DFT results

Y166 in P6/mmm, No. 191 | r2SCAN | heat of formation -0.19 eV per atom